compound, case, functional, ionization potential (IP) [eV]
MgTi3O6 (magnesium titanium oxide), "(11-20)-cut slab, about 8 Å thick (on the ordered crystal's own axes), with N for the outermost O", DFT-PBEsol, 6.0